DFT results

transition-state theory on ωB97M-V//r2SCAN+rVV10 gives the reaction [C9H21NO3Si]H* + HfCl4 → [C9H21NO3Si]HfCl3* + HCl at a full inhibitor layer of (3-aminopropyl)triethoxysilane (bound by APTES → SiC9H22NO3* + H*; 1.7 per nm²) on amorphous Si3N4 with 4.3 NH2 and 4.3 NH per nm² (1.16 nm² cell, gas at 10 Pa) (remark: not checked against measurements; from a constrained structure, not a true saddle; its edge-sharing tetrahedra may be unusually reactive; one patch of a glass that a learned potential made; the products lie above the transition state; the reference layer relaxed to a lower form; the slab has a lower form; with estimated vibrations) a log10 of the net rate per site in s⁻¹ at 150 °C, ignoring competing reactions of -9.1, a log10 of the net rate per site in s⁻¹ at 250 °C, ignoring competing reactions of -4.8 and a log10 of the net rate per site in s⁻¹ at 350 °C, ignoring competing reactions of -1.9.
transition-state theory on optB88-vdW//r2SCAN+rVV10 gives the reaction [C6H6N]H* + Ru(EtCp)2 → [C6H6N]Ru(EtCp)* + EtCpH (Ru(EtCp)2 = bis(ethylcyclopentadienyl)ruthenium) at a full inhibitor layer of aniline (bound by aniline → C6H6N* + ½ H2; 4.0 per nm²) on ruthenium (0001) surface with an ordered (2×2) oxygen adlayer in hcp hollows at 1/4 monolayer coverage (lateral cell area 1.76 nm², under 10 Pa of gas) (remark: not checked against measurements; from a constrained structure, not a true saddle; the final products' energy is unknown; with estimated vibrations) a log10 of the net rate per site in s⁻¹ at 150 °C, ignoring competing reactions of -52.7, a log10 of the net rate per site in s⁻¹ at 250 °C, ignoring competing reactions of -42.7 and a log10 of the net rate per site in s⁻¹ at 350 °C, ignoring competing reactions of -35.9.
transition-state theory on rev-vdW-DF2//r2SCAN+rVV10 predicts that the reaction RuCpEt(CO)2 → Ru(C5H5)Et(CO)* + CO* (RuCpEt(CO)2 = dicarbonyl(cyclopentadienyl)(ethyl)ruthenium) at a full inhibitor layer of aniline (bound by aniline → C6H6N* + ½ H2; 5.4 per nm²) on clean Cu(111) (lateral cell area 1.48 nm², under 10 Pa of gas) (remark: not checked against measurements; a structure isn't fully relaxed; a surface atom is drawn up, over an unknown barrier; from a constrained structure, not a true saddle; its electronic state is in doubt; the final products' energy is unknown; with estimated vibrations) has a log10 of the net rate per site in s⁻¹ at 150 °C, ignoring competing reactions of -31.4, a log10 of the net rate per site in s⁻¹ at 250 °C, ignoring competing reactions of -25.7 and a log10 of the net rate per site in s⁻¹ at 350 °C, ignoring competing reactions of -21.9.
transition-state theory on optB88-vdW//r2SCAN+rVV10 predicts that the reaction O-[C10H23Si]* + MoCl5 → O-MoCl4* + [C10H23Si]Cl at a full inhibitor layer of (dimethylamino)dimethyl(octyl)silane (bound by SiMe2(nOct)(NMe2) + H* → SiC10H23* + C2H7N; 2.8 per nm²) on a-SiO2 (4.1 OH/nm²) (lateral cell area 1.45 nm², under 10 Pa of gas) (remark: not checked against measurements; one patch of a glass that a learned potential made; the slab has a lower form; with estimated vibrations) has a log10 of the net rate per site in s⁻¹ at 250 °C, ignoring competing reactions of -16.7, a log10 of the net rate per site in s⁻¹ at 400 °C, ignoring competing reactions of -13.1 and a log10 of the net rate per site in s⁻¹ at 550 °C, ignoring competing reactions of -10.8.
transition-state theory on r2SCAN+rVV10 gives the reaction O-H* + InCp → O-In* + CpH (InCp = (cyclopentadienyl)indium) on amorphous HfO2 with 6.7 OH per nm² (1.19 nm² cell, gas at 10 Pa) (remark: this method missed its lab check on sticking probabilities; one patch of a glass that a learned potential made) a log10 of the net rate per site in s⁻¹ at 150 °C, ignoring competing reactions of 1.9, a log10 of the net rate per site in s⁻¹ at 250 °C, ignoring competing reactions of 1.5, a log10 of the net rate per site in s⁻¹ at 350 °C, ignoring competing reactions of 1.3 and a log10 of the net rate per site in s⁻¹ at 450 °C, ignoring competing reactions of 1.2.
transition-state theory on r2SCAN+rVV10 gives the reaction [C8H17O3P]H* + MoO2Cl2 → [C8H17O3P]MoO2Cl* + HCl at a full inhibitor layer of octylphosphonic acid (bound by OctPO3H2 → OctPO3H2*; 4.5 per nm²) on a-Al2O3 (7.2 OH/nm²) (lateral cell area 1.11 nm², under 10 Pa of gas) (remark: not checked against measurements; a chelated product may be lower; from a constrained structure, not a true saddle; one patch of a glass that a learned potential made; the constraint may raise the top; the products lie above the transition state; the reference layer relaxed to a lower form; the slab has a lower form; with estimated vibrations) a log10 of the net rate per site in s⁻¹ at 250 °C, ignoring competing reactions of -10.1, a log10 of the net rate per site in s⁻¹ at 400 °C, ignoring competing reactions of -7.6 and a log10 of the net rate per site in s⁻¹ at 550 °C, ignoring competing reactions of -6.1.
transition-state theory on optB88-vdW//r2SCAN+rVV10 gives the reaction MoO2Cl2 → MoO2Cl* + Cl* at a full inhibitor layer of (dimethylamino)dimethyl(3,3,3-trifluoropropyl)silane (bound by SiMe2(C2H4CF3)(NMe2) → SiC7H15NF3* + ½ H2; 2.0 per nm²), less one molecule per cell, on clean Mo(110) (lateral cell area 1.54 nm², under 10 Pa of gas) (remark: not checked against measurements; the product can fall back, so it assumes a further step that takes 1 s; with estimated vibrations) a log10 of the net rate per site in s⁻¹ at 250 °C, ignoring competing reactions of -1.8, a log10 of the net rate per site in s⁻¹ at 400 °C, ignoring competing reactions of -1.4 and a log10 of the net rate per site in s⁻¹ at 550 °C, ignoring competing reactions of -1.2.
transition-state theory on r2SCAN+rVV10 predicts that the reaction MoO2Br* + H2 → MoHO2* + HBr on model native oxide of copper, Cu2O(100) with 5.6 bridging OH per nm², holding the surface product of O-H* + MoO2Br2 → O-MoO2Br* + HBr (lateral cell area 1.43 nm², under 10 Pa of gas) (remark: not checked against measurements) has a log10 of the net rate per site in s⁻¹ at 150 °C, ignoring competing reactions of -13.2, a log10 of the net rate per site in s⁻¹ at 250 °C, ignoring competing reactions of -10.2, a log10 of the net rate per site in s⁻¹ at 350 °C, ignoring competing reactions of -8.1 and a log10 of the net rate per site in s⁻¹ at 450 °C, ignoring competing reactions of -6.6.
transition-state theory on optB88-vdW//r2SCAN+rVV10 predicts that the reaction [C4H10O3Si]H* + RuO4 → [C4H10O3Si]ORuO2(OH)* at a full inhibitor layer of butyltrihydroxysilane (bound by Si(nBu)(OH)3 → SiC4H11O3* + ½ H2; 5.6 per nm²) on bare TiN(100) surface (lateral cell area 1.78 nm², under 10 Pa of gas) (remark: not checked against measurements; with estimated vibrations) has a log10 of the net rate per site in s⁻¹ at 150 °C, ignoring competing reactions of -7.6, a log10 of the net rate per site in s⁻¹ at 250 °C, ignoring competing reactions of -6.3 and a log10 of the net rate per site in s⁻¹ at 350 °C, ignoring competing reactions of -5.3.
transition-state theory on optB88-vdW//r2SCAN+rVV10 predicts that the reaction O-[C3H9Si]* + HfCl4 → O-HfCl3* + [C3H9Si]Cl at a full inhibitor layer of (dimethylamino)trimethylsilane (bound by SiMe3(NMe2) + H* → SiC3H9* + C2H7N; 3.3 per nm²) on Si0.5Ge0.5(100), with OH on each dimer's Si and H on its Ge, on alternate sides of the row (1.22 nm² cell, gas at 10 Pa) (remark: not checked against measurements; a higher saddle may lie on the way; one random arrangement of the alloy; with estimated vibrations) has a log10 of the net rate per site in s⁻¹ at 150 °C, ignoring competing reactions of -27.5, a log10 of the net rate per site in s⁻¹ at 250 °C, ignoring competing reactions of -22.3 and a log10 of the net rate per site in s⁻¹ at 350 °C, ignoring competing reactions of -18.8.
transition-state theory on rev-vdW-DF2//r2SCAN+rVV10 predicts that the reaction HfCl4 → HfCl3* + Cl* at a full inhibitor layer of 1-octanethiol (bound by OctSH → C8H17S* + ½ H2; 6.1 per nm²) on clean W(110) (lateral cell area 1.48 nm², under 10 Pa of gas) (remark: not checked against measurements; a higher saddle may lie on the way; an unconfirmed saddle; the product can fall back, so it assumes a further step that takes 1 s; with estimated vibrations) has a log10 of the net rate per site in s⁻¹ at 150 °C, ignoring competing reactions of -48.6, a log10 of the net rate per site in s⁻¹ at 250 °C, ignoring competing reactions of -42.0 and a log10 of the net rate per site in s⁻¹ at 350 °C, ignoring competing reactions of -37.5.
transition-state theory on r2SCAN+rVV10 gives the reaction Ru(cymene)(chd·H)* + H2 → Ru(chd·H)(H2)* + cymene (with the co-reactant's H-H bond parted) on a-TiO2:OH (4.1 per nm²) with O-Ru(cymene)(chd·H)* from the O-H* + Ru(cymene)(chd) step (lateral cell area 1.46 nm², under 10 Pa of gas) (remark: not checked against measurements; a lower path may exist; an approximate top, which may be no true saddle; one patch of a glass that a learned potential made; with estimated vibrations) a log10 of the net rate per site in s⁻¹ at 150 °C, ignoring competing reactions of -16.3, a log10 of the net rate per site in s⁻¹ at 250 °C, ignoring competing reactions of -12.6, a log10 of the net rate per site in s⁻¹ at 350 °C, ignoring competing reactions of -10.0 and a log10 of the net rate per site in s⁻¹ at 450 °C, ignoring competing reactions of -8.1.